First-principles data

RuAl (CsCl prototype), Σ5 (310)[001] symmetric tilt GB, Ni on Ru site, most stable site, solute coverage of 1 atom per 0.84 nm²; r2SCAN meta-GGA; shortest Ni-Al distance from the solute: 2.55 Å; shortest Ni-Ru distance from the solute: 2.94 Å; Bader charge of the Ni solute: -1.00 e; Hirshfeld magnetic moment of the Ni solute: 0.00 μB; Voronoi volume of the Ni solute: 13.6 Å³
Al-site Ni at the [1-10] symmetric tilt Σ3 (111) grain boundary in CsCl-type RhAl, most stable site, solute coverage of 1 atom per 0.61 nm²; r2SCAN meta-GGA; shortest Ni-Al distance from the solute: 2.23 Å; shortest Ni-Rh distance from the solute: 2.53 Å; Hirshfeld magnetic moment of the Ni solute: 0.69 μB; Voronoi volume of the Ni solute: 13.5 Å³